First-principles data

orthorhombic V-W-Ir compound VWIr2 (Imma, No. 74) was studied in BLYP, where its calculated band gap equals 0.00 eV.